Simulation summary

Within PET-OMAD-S (machine-learned potential), ZnGa2SnN4 (I-4) is found to have a volume of 12 Å^3/atom.

Sc2CuAgSe4 (Cm) (at 3 GPa) was studied in r2SCAN meta-GGA, where its lattice constant a equals 14.55 Å, its b lattice parameter equals 3.890 Å, its lattice constant c equals 6.673 Å, its mass per unit volume equals 5.654 g/cm³, its mean distance to the closest neighbouring atom equals 2.532 Å and its shortest Se–neighbor distance in the first coordination shell equals 2.439 Å.